Calculated properties

Compound  Space group  System  Functional  Remark  Result
tetragonal YBa2Cu3O6(101) surface  P4/mmm, tetragonal  3.7 Å thick film  GGA-PBE  -  density of states within about 0.2 eV of the Fermi level 1.031 states/eV per atom
SnSiO4  C2221  In substituting for Si, 1 in 4  GGA-PBE  -  computed widest gap near the Fermi level 2.534 eV; computed gap between filled and empty levels 0.000 eV
CuInTe2(11-20) surface  P3m1, trigonal  8.8 Å thick film  GGA-PBE  -  mean distance to the nearest neighbour 2.623 Å; distance between the film's outermost nuclei 7.053 Å; shortest distance between two atoms 2.529 Å
RhAuPb4  I422  (100) surface, 13.9 Å film  GGA-PBEsol  -  mean distance to the nearest neighbour 2.838 Å; distance between the film's outermost nuclei 12.67 Å; shortest distance between two atoms 2.708 Å
MnSiO4  Cmmm, orthorhombic  -  GGA-PBE  -  largest spin moment on one atom 2.559 μB
W2MoGeSi5(010) surface  Cm, monoclinic  6.8 Å thick film  GGA-PBE  -  work function 4.3 eV
TaNbN  P4/nmm  (100) surface, 7.9 Å film  r2SCAN meta-GGA  -  work function 3.6 eV
MgIn2N2(11-20) surface  R-3m, rhombohedral  10.0 Å thick film  SevenNet-l3i5 (machine-learned potential)  -  surface energy 1.0 J/m²
MgNiF4  Cmmm  (100) surface, 9.9 Å film  GGA-PBE  -  net moment 0.3 μB per atom
B2 RuAl  -  -  DFT-LDA  -  density of states within about 0.2 eV of the Fermi level 0.802 states/eV per atom; mean Fermi velocity 5.525 10⁵ m/s
InSc2N3  P3m1  (11-20) surface, 6.9 Å film  HSE06 hybrid DFT  -  ionization potential 4.7 eV
Ga2TeSe  P3m1, trigonal  -  PBE+D3(BJ)  without LO-TO splitting  top optical phonon 288 cm⁻¹